First-principles data

Crystal	Space group	Method	Result
orthorhombic CsFeF₄	Pmma	r²SCAN+U	volume per atom 16.7 Å3/atom
ZrRh4Al3	R-3m	r2SCAN	ε″ (interband, 3 eV) 12; ε″ (interband, 5 eV) 10
trigonal Rb₂Fe₄O₇	P3̄1m	HSE06	size of the largest magnetic moment inside any iron atomic sphere 4.04 μ_B
Tb2Au5F21	P-1	r2SCAN	shortest Au–F bond length 1.90 Å; shortest Tb–F bond length 2.15 Å
tetragonal ordered Hf₀.₅Zr₀.₅Zn	P4/mmm	r2SCAN	G 54.8 GPa; Young modulus 143 GPa; Poisson's coefficient ν 0.30; calculated density 9.24 g/cc; bulk modulus (K) 120 GPa; elastic anisotropy index Aᵁ 1.6
trigonal Sr₂IrGa₆	P3̄m1	r2SCAN	bulk resistivity times mean free path along the axis where the product is largest 22.2 ×10⁻¹⁶ Ω m²
double perovskite Ca₂FeMoO₆	-	r²SCAN+U	avg. Bader charge (Ca) 1.61 e; avg. Bader charge (Fe) 1.53 e; avg. Bader charge (Mo) 2.87 e; avg. Bader charge (O) -1.27 e
tetragonal Y₂Pd₄InSi₃	P4̄m2	r2SCAN	ε″ (interband, 0.5 eV) 67; ε″ (interband, 0.75 eV) 33; ε″ (interband, 1 eV) 24; ε″ (interband, 1.25 eV) 17; ε″ (interband, 1.5 eV) 13; ε″ (interband, 2 eV) 11